Computed values

Formula  Symmetry  Functional  ΔE$_{f}$ [eV/atom]
hexagonal YTe  #194  PBEsol  -1.4